| crystal | symmetry | theory | result |
|---|---|---|---|
| silver lead tin fluoride (Ag$_2$PbSnF$_8$) | P2/m | r²SCAN | Sn–F nearest-neighbor distance 1.97 angstrom; Ag–F nearest-neighbor distance 2.38 angstrom; Pb–F nearest-neighbor distance 2.46 angstrom |
| Pr-Co-Ga compound Pr$_3$Co$_3$Ga | Cmcm | r²SCAN | shortest Co–Co distance 2.32 angstrom; Co–Ga nearest-neighbor distance 2.51 angstrom; Pr–Co nearest-neighbor distance 2.88 angstrom |
| potassium cadmium manganese bromide (KCd$_2$MnBr$_8$) | P$\bar{1}$ | r²SCAN+U+rVV10 | Mn–Br nearest-neighbor distance 2.51 angstrom; Cd–Br nearest-neighbor distance 2.53 angstrom; K–Br nearest-neighbor distance 3.26 angstrom |
| Sc4GeC2As | P-6m2 | r²SCAN | Sc–C nearest-neighbor distance 2.29 angstrom; Sc–As nearest-neighbor distance 2.83 angstrom; Sc–Ge nearest-neighbor distance 2.97 angstrom |
| Mo-Co-Pt compound MoCo$_4$Pt | F$\bar{4}$3m | r²SCAN | shortest Co–Co distance 2.34 angstrom; Co–Pt nearest-neighbor distance 2.76 angstrom; Mo–Co nearest-neighbor distance 2.76 angstrom |
| Sc-Rh-Al compound Sc$_5$Rh$_6$Al | Immm | r²SCAN | Sc–Rh nearest-neighbor distance 2.67 angstrom; Rh–Al nearest-neighbor distance 2.71 angstrom |
| HgGa2TeSe3 | P1 | r²SCAN+rVV10 | Ga–Se nearest-neighbor distance 2.42 angstrom; Ga–Te nearest-neighbor distance 2.61 angstrom; Hg–Se nearest-neighbor distance 2.68 angstrom |
| rubidium gold hydride (RbAuH) | Cmmm | r²SCAN+rVV10 | Au–H nearest-neighbor distance 1.68 angstrom; Rb–H nearest-neighbor distance 2.91 angstrom |
| SnF4 | I41/amd | r²SCAN | Sn–F nearest-neighbor distance 1.99 angstrom |
| rubidium barium plutonium oxide (Rb$_3$BaPu$_2$O$_9$) | Cm | r²SCAN+U | Pu–O nearest-neighbor distance 1.91 angstrom; Ba–O nearest-neighbor distance 2.53 angstrom; Rb–O nearest-neighbor distance 3.00 angstrom |
| V-W-Ir compound VWIr$_3$ | P$\bar{1}$ | r²SCAN | V–Ir nearest-neighbor distance 2.64 angstrom; W–Ir nearest-neighbor distance 2.66 angstrom |
| silver mercury iodide (AgHgI$_2$) | P$\bar{1}$ | r²SCAN+rVV10 | shortest Hg–Hg distance 2.59 angstrom; Hg–I nearest-neighbor distance 2.71 angstrom; Ag–I nearest-neighbor distance 2.84 angstrom |
| NaZn2AlTe4 | I-42m | r²SCAN+rVV10 | Al–Te nearest-neighbor distance 2.62 angstrom; Zn–Te nearest-neighbor distance 2.67 angstrom; Na–Te nearest-neighbor distance 2.92 angstrom |
| C$_{17}$H$_{15}$N$_3$S$_2$ | P$\bar{1}$ | r²SCAN+rVV10 | H–N nearest-neighbor distance 1.04 angstrom; C–H nearest-neighbor distance 1.08 angstrom; C–N nearest-neighbor distance 1.28 angstrom; shortest C–C distance 1.33 angstrom; C–S nearest-neighbor distance 1.67 angstrom |
| C$_9$H$_7$Cl$_2$NO | P$\bar{1}$ | r²SCAN+rVV10 | H–O nearest-neighbor distance 1.00 angstrom; H–N nearest-neighbor distance 1.05 angstrom; C–H nearest-neighbor distance 1.08 angstrom; C–N nearest-neighbor distance 1.33 angstrom; C–O nearest-neighbor distance 1.33 angstrom; shortest C–C distance 1.37 angstrom |
| C$_{16}$H$_{10}$ | P2$_1$/c | r²SCAN+rVV10 | C–H nearest-neighbor distance 1.08 angstrom; shortest C–C distance 1.22 angstrom |
| FeTi4(PO4)6 | C2 | r²SCAN+U | P–O nearest-neighbor distance 1.51 angstrom; Ti–O nearest-neighbor distance 1.86 angstrom; Fe–O nearest-neighbor distance 2.14 angstrom |
| SrRhSb | P21/c | r²SCAN+rVV10 | Rh–Sb nearest-neighbor distance 2.53 angstrom; Sr–Rh nearest-neighbor distance 3.03 angstrom |
| Rb2KTiCl6 | Immm | r²SCAN+U+rVV10 | Ti–Cl nearest-neighbor distance 2.41 angstrom; K–Cl nearest-neighbor distance 2.89 angstrom; Rb–Cl nearest-neighbor distance 3.71 angstrom |
| strontium silver tin germanide (Sr$_2$Ag$_3$Sn$_4$Ge) | P$\bar{4}$m2 | r²SCAN | Ag–Sn nearest-neighbor distance 2.69 angstrom; Sn–Ge nearest-neighbor distance 2.81 angstrom; Sr–Ag nearest-neighbor distance 3.57 angstrom |
| MoW$_3$Te$_2$Se$_4$S$_2$ | P3m1 | r²SCAN+rVV10 | Mo–S nearest-neighbor distance 2.44 angstrom; W–Se nearest-neighbor distance 2.53 angstrom; W–Te nearest-neighbor distance 2.69 angstrom |
| strontium platinum tin oxide (Sr$_2$PtSnO$_6$) | P2$_1$/c | r²SCAN | Pt–O nearest-neighbor distance 2.03 angstrom; Sn–O nearest-neighbor distance 2.05 angstrom; Sr–O nearest-neighbor distance 2.47 angstrom |
| Y-Pd-Pt compound YPd$_3$Pt$_2$ | R$\bar{3}$m | r²SCAN | shortest Pd–Pd distance 2.78 angstrom; shortest Pt–Pt distance 2.83 angstrom; Y–Pd nearest-neighbor distance 2.83 angstrom |
| Ce1 F6 Na2 | #150 | r²SCAN | Ce–F nearest-neighbor distance 2.20 angstrom; Na–F nearest-neighbor distance 2.26 angstrom |